[r2SCAN meta-GGA] cubic ThPtSn in F-43m, No. 216: high-frequency relative permittivity = 21.94, wavenumber of the lowest optical phonon at the Γ point = 108 1/cm, highest vibrational frequency = 143 1/cm
[r2SCAN meta-GGA] monoclinic NaTe2O6 in C2/m, No. 12: high-frequency relative permittivity = 5.14, frequency of the lowest-lying optical mode = 46 1/cm, top of the phonon spectrum at Γ with the LO–TO correction applied = 771 1/cm, frequency ω for in-phase motion of sodium and its periodic copies = 136 1/cm